When the second transition state in the aqueous cleavage of the Si-Sb bond of Si(OH)3-SbH2 (a cluster model of antimony-doped silicon) by OH⁻ (3 further explicit waters, etchant at 1 mol/L, associative path; at this point: Si-Sb breaks) is calculated with ωB97M-V/SMD//B3LYP-D4, the Si-Sb Wiberg bond order (bond to the leaving group) is 0.38, the intrinsic atomic orbital charge on the central Si is 1.79 e and the intrinsic atomic orbital charge on the leaving Sb is -0.40 e.
We ran r²SCAN on the Σ3 (110) twist grain boundary in bcc Mo (0 K tensile test along the boundary normal without Poisson contraction, 39-site bicrystal, smallest width 2.7 Å, boundary separation 15 Å, cutoff energy 450 eV, strain referenced to the pristine bicrystal length, tensile positive) (remark: not fully relaxed) and found that its normal stress (at 19.5% strain) is 26.5 GPa and its normal stress (at 21% strain) is 27.0 GPa.
When the SiH2Cl2* → SiHCl2* + H* step on PtSi(011) with Si termination, axes b < a < c, and 17.7 Pt per nm² preadsorbed (periodic surface cell of 1.58 square nanometres) is calculated with RPBE//rev-vdW-DF2 (remark: it binds differently on the clean surface), the energy of the transition state less that on the clean surface, both relative to the gas is -0.23 eV.
When Sc on Ti's site in rhombohedral BaTiO3 [R3m] is calculated with r2SCAN with HSE06 band edges (remark: this method missed its lab check), the highest stable charge is 1 e and the lowest stable charge is -1 e.
We ran r²SCAN on the (100) CoSi surface [P213] (B20 structure, 17.5 Å slab, relaxed in the 1×1 cell, cut between atomic planes 1.28 Å apart, with Co and Si outermost on both sides, for the outermost Si atom) (remark: r2SCAN probably overstates the clean faces' magnetism) and found that its outward displacement from the bulk site is -0.01 Å, its lateral displacement from the bulk site is 0.12 Å, its Bader charge is 0.29 e, its shortest Si-Co distance is 2.329 Å and its atomic magnetic moment is 0.03 μB.
We ran r2SCAN+rVV10 on the reaction Si-H + CH3OH → Si-OCH3 + H2 of one molecule with one Si-H bond in a-Si:H supercell of composition H12Si108 (hydrogen atomic fraction 10%) (at one 1.5 Å bond picked for a low transition state, with the attacked Si bonded to H at 1.50, Si at 2.32, Si at 2.36 and Si at 2.37 Å, and the leaving H to 1 Si, before the molecule comes) (remark: a learned potential made the glass) and found that its Bader charge of the attacked Si is 0.71 e and its Bader charge of the leaving H is -0.63 e.
When H interstitial in amorphous In-Sn-Zn-O (In:Sn:Zn = 4:1:1) (150-atom supercell, sample 1, EF at the CBM, referenced to ½H2) is calculated with r²SCAN (remark: a learned potential made the glass; not checked against measurements), the formation energy at the most stable site (charge +1) is -1.54 eV and the formation energy at the most stable site (charge -1, counting only the hydride at -1) is 1.11 eV.
We ran r²SCAN on an As vacancy near the interface of Al2O3 on In-terminated InAs(001) (2.0 Å into the InAs from interface 1, the upper cation-terminated (001) face of InAs against Al2O3, at a site bonded to 4 In, Fermi level at the VBM of InAs, against grey As) (remark: one site in one model; includes a wider rearrangement of the stack; not checked against measurements) and found that its formation energy (charge -2) is 4.18 eV.
When the Sc–C complex (Sc_Si–C_i) in 4H-SiC (quasi-cubic Si site, spin moment 0 μB in charge state +1 and 1 μB in charge state 0) is calculated with HSE, the transition level above valence band (+1/0) is 1.59 eV and the transition level below conduction band (+1/0) is 1.55 eV.
When amorphous Ni50Zr50 with one Ni atom replaced by Hf (sample mean, one value per site) is calculated with RPBE on r2SCAN geometries (remark: not checked against measurements; a learned potential made the glass; only 1 site gave a value; sites were chosen for an easy hop of the host's atom), the barrier to hop into a neighbouring Ni vacancy is 0.08 eV.
We ran HSE on O-vacancy defect near the interface between Al2SiO5 and GaN(0001) (at 1.5 Å from interface 2 into amorphous Al2SiO5 (GaN (000-1), N face, against Al2SiO5), site bonded to 2 Al plus 1 Si) (remark: one site in one model; shallow levels aren't counted; the defect moves or rebonds away from this site; its rebonding leaves an atom further out short of a bond; a lower structure may be missing) and found that its stable charge across the gap of GaN is 2 e.
When Pt [Fm-3m] (under uniaxial tension along [111], all other stress components relaxed) is calculated with r²SCAN (remark: a lower, probably false magnetic state was set aside; past the first instability in r2SCAN), the volume change (at 20% tensile strain) is 10.2 %, the volume change (at 22.5% tensile strain) is 11.9 %, the volume change (at 25% tensile strain) is 13.7 %, the volume change (at 27.5% tensile strain) is 15.5 % and the volume change (at 30% tensile strain) is 17.3 %.
When an O atom (bonded to 2 Si at 1.62 to 1.64 Å with an angle of 140°; 4.1 Å from the defect's centre; 0.6 Å into the amorphous SiO2 from the interface) at a Si vacancy with added H (charge -1; 3.0 Å into the Si from the interface) in a stack of SiO2 on (001) silicon (model 3) is calculated with HSE (remark: one small model of the interface; atoms move off their sites), the intrinsic-atomic-orbital (IAO) charge of O (ground state) is -0.90 e.
We ran HSE on a Ce-on-In substitution (Ce_In) in ordered In0.125Al0.875N [Cm] (chemically ordered alloy) (remark: less sure for a partly filled d or f shell; the host's gap may be too narrow; not checked against measurements) and found that its transition level above valence band (+1/0) is 2.63 eV and its transition level below conduction band (+1/0) is 1.91 eV.
When the reaction O-ZnMe* + H2O → O-Zn(OH)* + CH4 (co-reactant's ligand exchange; following O-H* + ZnMe2 → O-ZnMe* + CH4; the grafted Zn is bonded to two O of the surface) on amorphous InGaZnO4 with 6.9 OH per nm² (1.16 nm² cell) is calculated with r2SCAN+rVV10 (remark: this method missed its lab check on barriers; a lower path may exist; one patch of a glass that a learned potential made; the barrier may be largely the molecule's release from another site), the activation barrier (from the adsorbed state) is 1.36 eV, the transition-state energy (relative to the separated reactants) is 0.31 eV and the reverse barrier (from the adsorbed products) is 1.02 eV.
When vacancy-mediated vanadium diffusion in Mo3Al [Pm-3n] (substitutional on the Mo site, paired with V_Mo) is calculated with RPBE on r2SCAN geometries (remark: the same calculation in r2SCAN missed its lab check; an upper bound), the activation energy of diffusion at a fixed vacancy concentration is 3.08 eV.
When C on Al's site next to Y on Al's site in α-Al2O3 [R-3c] (charge 0, spin 1/2, about C1 symmetry, nucleus: O with 1 C at 1.38 Å, 2 Al at 1.94 to 2.17 Å and 1 Y at 2.29 Å, 1.38 Å from the atom with the most spin) is calculated with r2SCAN on HSE06 geometries, the quadrupole coupling eQVzz/h of ¹⁷O is -9.20 MHz and the net spin on the atom (in its Voronoi cell) is 0.071 electrons.
We ran r2SCAN ΔSCF on HSE06 geometries on an Al atom (bonded to 4 O at 1.66 to 1.92 Å; 2.3 Å from the defect's centre; 4.2 Å into the amorphous Al2O3 from the interface at the N face (000-1) of GaN) at interstitial H (charge +1; 2.1 Å into the amorphous Al2O3 from the interface at the N face (000-1) of GaN) in a stack of Al2O3/GaN(0001) stack (remark: atoms' shifts narrowly missed their lab check; one small model of the interface; the glass has partly ordered; includes a wider rearrangement of the stack; the frozen core made Al's shifts 12% off in test molecules) and found that its core-level Al 2p binding-energy shift (relative to the mean line inside the amorphous Al2O3 without the defect) is 0.25 eV.
When interstitial P (P_i) in IrO2 [P42/mnm] (energetically preferred site: P bonded to 3 O, host Ir pushed off lattice sites, P from PH3, H2 released) is calculated with r²SCAN (remark: not checked against measurements), the solution energy (without zero-point energy) is 1.70 eV and the solution energy (with zero-point energy) is 1.58 eV.
When dissociation of adsorbed SiF into adsorbed F and Si on Si-terminated HfSi(210), lattice axes ordered b < c < a is calculated with RPBE//rev-vdW-DF2 (remark: not checked against measurements), the reaction energy (each species adsorbed separately) is -0.75 eV.
When a La-on-Zr substitution (La_Zr) in baddeleyite (ZrO2) (spin-polarized, total moment 2 μB at charge state +1 and 1 μB at charge state 0) is calculated with HISS (remark: the same atoms are lower as another defect; such values missed their lab check), the vertical emission energy if radiative (electron capture at charge +1) is 3.92 eV.
When the reaction C2H2(g) → C2H2* (addition to dangling bonds; one C atom bonds to each site) at two neighbouring rebonded atoms at a step's foot (bare Si and bare Si) on clean stepped Si(001)-2×1 with rebonded SB steps (4.73 nm² simulation cell) is calculated with HSE06-D3(BJ)//r2SCAN+rVV10 (remark: r2SCAN+rVV10 missed its lab check on barriers; a barrierless path may exist; a higher saddle may lie on the way; a lower path may exist; a structure isn't fully relaxed; the saddle may be that of another motion; the steps were kept buckled, though a level form with spins is lower in some methods), the reverse barrier is 2.50 eV.
We ran LAK on r2SCAN geometries on an O atom (bonded to 1 Ga and 2 Zn; 3.36 Å from the defect) at an O vacancy (charge 0; the missing O was bonded to 4 Zn; nearest metals Zn at 1.5 Å, Zn at 1.8 Å, Zn at 1.9 Å, Zn at 2.5 Å and Zn at 3.3 Å) in amorphous ternary oxide containing gallium and zinc in a mole ratio of 1 to 5 (remark: such values missed their lab check; a learned potential made the glass) and found that its quadrupole coupling C_Q of ¹⁷O is 5.52 MHz.
When an O atom (bonded to 3 Zr at 2.06 to 2.29 Å; 3.2 Å from the defect's centre; 5.8 Å into the amorphous ZrO2 from the other interface) at an O vacancy (charge +1; spin moment 1 μB; 5.7 Å into the amorphous ZrO2 from the interface) in a stack of amorphous ZrO2/amorphous Al2O3 heterostructure is calculated with PBEsol ΔSCF on HSE06 geometries (remark: atoms' shifts narrowly missed their lab check; one small model of the interface), the initial-state part of the O 1s shift (relative to the mean line inside the amorphous ZrO2 without the defect) is 0.07 eV and the final-state (screening) part of the O 1s shift (relative to the mean line inside the amorphous ZrO2 without the defect) is -0.13 eV.